Calculations on alpha-tetrathiafulvalene (C₆H₄S₄) (#14) with r2SCAN+D3(BJ) yield a smallest first-neighbour distance of carbon of 1.080 Å and a longest center-to-vertex distance in the C coordination polyhedron of 1.352 Å. With PBE+U, we obtain for CaFe2O4-type BaGd₂O₄ a net spin moment of 0.0 μ_B/atom. With DFT-r2SCAN, we obtain for β-dichromium nitride (#162) (-0.8% uniaxial strain along [0001]) a near-Fermi-level density of states (DOS, window half-width ≈ 0.2 eV) of 0.994 states/eV per atom, a strain-induced change in total energy of 0.328 meV per atom and a tension-positive uniaxial stress of -1.829 GPa. With DFT (LDA), we obtain for ordered RbCu₃Sn₀.₅Ge₀.₅ (#160) a near-Fermi-level density of states (DOS, window half-width ≈ 0.2 eV) of 0.277 states/eV per atom. With DFT-PBEsol, we obtain for Ba₂UCdO₆ (#225) a bulk modulus B_0 of 114 GPa. With DFT-r2SCAN, we obtain for Pt₂In₃ (#164) (-2% uniaxial strain along [11-20]) (remark: doubtful) a strain-induced change in total energy of 2.290 meV per atom. With DFT (LDA), we obtain for InGa2N2Sb (P3m1) a mean atomic volume of 18 Å³/atom. With vdW-DF2, we obtain for Rb₂SiH₆ (#225) (-3% biaxial strain in the (111) plane) a hole effective mass (harmonic mean over directions) of 1.447 m₀.